Within HSE06, HgZnGe2P4 (I-42m, No. 121) is found to have a calculated electronic band gap of 0.59 eV. Within HSEsol, Ba3PtO4 (C2/m, No. 12) is found to have a ΔE_f of -2.26 eV per atom. Within r²SCAN, a neutral nitrogen-site vacancy (V_N) in Li2Mg2Hf3N6 (R-3m, No. 166) is found to have a change in total supercell magnetisation on introducing a vacancy of 0.00 Bohr magnetons. Li8Ge2TeSe7 (Pm, No. 6) was studied in r2SCAN+rVV10, where its total magnetic moment per atom equals 0.00 μ_B/atom. scandium sesquiselenide (Sc2Se3) (R-3m, No. 166) was studied in G0W0 with spin-orbit coupling, where its calculated electronic band gap equals 2.36 eV. In experiments on Sc2Se3 (Fddd), the band gap is 2.13 eV. ScVRu2 (100) (Fm-3m, No. 225) was studied in r²SCAN, where its electron work function equals 3.60 eV. AgCuZnSiS4 (Pc, No. 7) was studied in HSE06, where its calculated direct gap E_g^dir equals 2.95 eV, its calculated energy gap including spin-orbit interaction equals 2.94 eV, its theoretical density equals 4.16 g/cm^3 and its formation energy with respect to competing phases equals 0 meV/atom. Ir2Mo3O12 (Ia-3d) was studied in r2SCAN+U, where its theoretical density equals 5.44 g/cm^3 and its formation energy with respect to competing phases equals 104 meV/atom. Within r²SCAN, Mg11BeSnSi11As24 (001) (P1, No. 1) is found to have a surface energy σ of 0.81 J/m². Sr3Sc2Si3O12 (Ia-3d, No. 230) was studied in HSE06, where its ΔE_f equals -3.27 eV per atom. Within HSE06, LaInN2 (Pnma, No. 62) is found to have a total magnetic moment per atom of 0.00 μ_B/atom. Within HSE06+D3, Cs3Mg2ZnAs3 (Pmmn) is found to have a calculated electronic band gap of 1.40 eV. CsMo3Te3 (P63/m, No. 176) was studied in HSE06, where its calculated electronic band gap equals 0.00 eV. Within HSE06, Zn2PbSi6As8 (P4332, No. 212) is found to have a calculated electronic band gap of 1.07 eV. Ca16CeSi7O32 (Pm) was studied in PBE0, where its ΔE_f equals -3.15 eV per atom. Within r²SCAN, ThPd5Cd2 (Pbam, No. 55) is found to have a total magnetic moment per atom of 0.00 μ_B/atom. NaHf2NS2 (P-3m1, No. 164) was studied in r²SCAN, where its volume per atom equals 16.3 Å³ per atom. Within r2SCAN+rVV10, Zn2GaSbN4 (Pna21, No. 33) is found to have a calculated electronic band gap of 0.98 eV. thortveitite-type indium digermanate was studied in HSE06, where its calculated direct gap E_g^dir equals 3.83 eV and its calculated energy gap including spin-orbit interaction equals 3.82 eV. Experiment gives it a band gap of 4.43 eV. Within a fit to the RPA's screening (on r2SCAN's bands), Y3BiO6 (R-3) is found to have a range-separation parameter of 1.37 Å⁻¹. Within r2SCAN+D4, Zr2GeTe2 (0001) (P-3c1, No. 165) is found to have a surface energy σ of 0.12 J/m². MnAl31O47F (P1, No. 1) was studied in r²SCAN, where its volume per atom equals 8.4 Å³ per atom. B2CN2 (P3m1, No. 156) was studied in r²SCAN, where its total magnetic moment per atom equals 0.00 μ_B/atom. Within the study of a defect (r2SCAN, against HSE06's band edges), Na on Ca's site in Ba3Ca4H12BrCl (P-6) is found to have a dopant formation energy ΔE_f at E_F = E_VBM + E_g/2 of 0.67 eV.